Calculated properties

Crystal, Symmetry, Case, Theory, Average first-neighbour V–O interatomic distance [angstrom], Average first-neighbour Ti–O interatomic distance [angstrom]
GdV0.125Ti0.875O3, Pnma, random solid solution, r²SCAN+U, 2.07, 2.04